DFT results

crystal	case	theory	remark	result
Al substituting for Ru at the coincidence interface of RuAl(110) with Ti-terminated TiN(111)	one antisite atom per 1.64 nm², matched at 13:21 surface cells, rotated by 11.3°, TiN strained by 1.7% and -1.2%	RPBE	the same calculation in r2SCAN missed its lab check; an idealized interface, with no sites tried inside the TiN; the conductor would break within itself first	Rice–Wang ΔW per antisite atom segregated to the RuAl fracture surface (negative if embrittling) -0.87 eV
Cu on the Al site at the (101)[010] symmetric tilt grain boundary in θ-CuAl2	one antisite per 0.92 nm² of boundary area	RPBE	not checked against measurements; a lower structure of the clean boundary exists	segregation energy at the free surface minus that at the interface per antisite atom (both negative if bound), with the antisite atom in its as-cleaved surface site 0.37 eV
Si substituting for Ti at the metastable form of the coincidence interface of C54 TiSi2(001) with N-terminated TiN(111)	1.38 nm² per antisite atom, 7:19 coincidence of surface unit cells, 4.2° in-plane rotation, strain in TiN of -3.1% and -3.6%, a-axis shortest and c-axis longest	GGA-PBEsol	the same calculation in r2SCAN missed its lab check; an idealized interface, with no sites tried inside the TiN; the clean interface may be only metastable; the fracture surfaces are metastable; the conductor would break within itself first	Rice–Wang ΔW per antisite atom segregated to the TiN fracture surface (negative if embrittling) -4.47 eV
Ni substituting for Si at the metastable form of the coincidence interface of Si-terminated NiSi2(111) with O-terminated α-quartz SiO2(0001)	one antisite atom per 0.88 nm², matched at 7:4 surface cells, rotated by 19.1°, SiO2 strained by 2.4% and 2.4%	r²SCAN	this method missed its lab check; an idealized interface, with no sites tried inside the SiO2; the partner has distorted; the clean interface may be only metastable; the fracture surfaces are metastable; the conductor would break within itself first; the bare oxygen-rich face may have a lower form	Rice–Wang ΔW per antisite atom segregated to the NiSi2 fracture surface (negative if embrittling) -1.47 eV; ΔW_sep per area (antisite on the NiSi2 fracture surface) -0.27 J m⁻²
Si substituting for Co at the Σ9 (221)[1-10] symmetric tilt grain boundary in fluorite CoSi2	one antisite per 1.27 nm² of boundary area	r²SCAN	not checked against measurements	segregation energy at the free surface minus that at the interface per antisite atom (both negative if bound), with the antisite atom in its as-cleaved surface site -0.89 eV; change in the work of separation per area (antisite atom left where the cleavage finds it) -0.11 J/m²; free-surface segregation energy from a substitutional site in bulk CoSi2 (negative if bound) (antisite atom left where the cleavage finds it) -1.11 eV
Si substituting for Co at the coincidence interface of B20 CoSi(001) with Ti(0001)	one antisite atom per 1.15 nm², matched at 6:15 surface cells, rotated by 0°, Ti strained by 3.4% and -0.5%	GGA-PBEsol	the same calculation in r2SCAN missed its lab check; an idealized interface, with no sites tried inside the Ti; the partner has distorted; a lower, rearranged form isn't counted; the interface was relaxed in a higher electronic state; the conductor would break within itself first	Rice-Wang change in the work of separation per antisite atom, antisite on the Ti fracture surface (negative if embrittling) -0.67 eV
Ti substituting for Si at the metastable form of the coincidence interface of C54 TiSi2(001) with N-terminated wurtzite AlN(000-1)	one antisite atom per 0.79 nm², matched at 4:9 surface cells, rotated by 0.1°, AlN strained by 2.5% and 1.9%, with a the shortest axis and c the longest	RPBE	the same calculation in r2SCAN missed its lab check; an idealized interface, with no sites tried inside the AlN; the clean interface may be only metastable; the fracture surfaces are metastable; the conductor would break within itself first	Rice–Wang ΔW per antisite atom segregated to the TiSi2 fracture surface (negative if embrittling) 0.42 eV
Si substituting for Mo at the tetragonal MoSi2(110)/N-terminated TiN(111) coincidence interface	interface supercell with 4:9 surface cells, twist 0.1°, TiN strain components 0.9% and 0.6%, 1 antisite atom per 0.71 nm²	GGA-PBEsol	the same calculation in r2SCAN missed its lab check; an idealized interface, with no sites tried inside the TiN; the fracture surfaces are metastable	Rice–Wang ΔW per antisite atom segregated to the TiN fracture surface (negative if embrittling) -2.84 eV
Si substituting for Ni at the metastable form of the coincidence interface of Si-terminated NiSi2(111) with N-terminated TiN(111)	interface supercell with 7:12 surface cells, twist 10.9°, TiN strain components -2.8% and -2.8%, 1 antisite atom per 0.88 nm²	GGA-PBEsol	the same calculation in r2SCAN missed its lab check; an idealized interface, with no sites tried inside the TiN; the clean interface may be only metastable; the conductor would break within itself first; the fracture surfaces are metastable	Rice–Wang ΔW per antisite atom segregated to the TiN fracture surface (negative if embrittling) -1.23 eV
Si substituting for Mo at the (112)[1-10] symmetric tilt grain boundary in C11b MoSi2	one antisite atom per 0.82 nm²	RPBE	not checked against measurements	Rice-Wang embrittlement energy per antisite atom, negative if embrittling, antisite atom at the most stable site of either fracture surface -1.70 eV
aluminum on Ni sites in the NiAl(110) / Si-terminated 3C-SiC(111) coincidence interface	interface supercell with 10:14 surface cells, twist 10.9°, SiC strain components 1.4% and -0.6%, 1 antisite atom per 1.16 nm²	r²SCAN	this method missed its lab check; an idealized interface, with no sites tried inside the SiC; a lower, rearranged form isn't counted; a lower, rearranged form on a fracture surface isn't counted; includes a transfer of charge that parted faces wouldn't have	Rice–Wang ΔW per antisite atom segregated to the SiC fracture surface (negative if embrittling) -0.31 eV; ΔW_sep per area (antisite on the SiC fracture surface) -0.04 J m⁻²
Mo substituting for Si at the coincidence interface of tetragonal MoSi2(110) with Si-terminated 3C-SiC(111)	interface supercell with 4:9 surface cells, twist 0.1°, SiC strain components -2% and -2.3%, 1 antisite atom per 0.71 nm²	r²SCAN	this method missed its lab check; an idealized interface, with no sites tried inside the SiC	Rice–Wang ΔW per antisite atom segregated to the MoSi2 fracture surface (negative if embrittling) 0.50 eV; ΔW_sep per area (antisite on the MoSi2 fracture surface) 0.11 J m⁻²